Calculated properties

At the r2SCAN level, Fe3Ni4Si [I4/mmm] shows a density of states within about 0.2 eV of the Fermi level of 0.628 states/eV per atom, a spin polarisation near the Fermi level of -49.17 %, a shear modulus (Hill average) of 76.15 GPa, a Young's modulus (Hill average) of 199.2 GPa, an elastic constant C11 of 202.8 GPa and an elastic constant C12 of 128.1 GPa. At the PBEsol level, CdHgZn4S6 [P3m1] shows a formation energy of -0.64 eV per atom. At the PBEsol level, Fe5Pt6Pd [Cmmm] shows a net magnetic moment of 1.43 μB per atom. At the RPA@PBEsol level, MnCrMo₂ [Fm3̄m] (remark: doubtful: it includes the strain energy of another functional's geometry) shows a formation energy of 0.11 eV per atom. At the r2SCAN level, FeCo3Ni3 [R3m] shows a density of 8.976 g/cm³, a mean distance to the nearest neighbour of 2.464 Å, a lattice constant a of 2.473 Å, a lattice constant c of 42.82 Å and a mean distance from the Fe site to its 12 nearest neighbours of 2.510 Å. According to rVV10, Pd₂Fe₅Cr [I4/mmm] (remark: doubtful) has a bulk modulus of 112 GPa. At the r2SCAN level, GaCu₃Zr₂ [Fmmm] (remark: doubtful) shows a mean distance to the nearest neighbour of 2.606 Å, a lattice constant a of 5.957 Å, a lattice constant b of 8.575 Å, a lattice constant c of 14.84 Å and a mean distance from the Cu site to its 3 nearest neighbours of 2.475 Å. At the MACE-MPA-0 (machine-learned potential) level, AgPdSr₂ [P4/mmm] shows a bulk modulus of 30 GPa.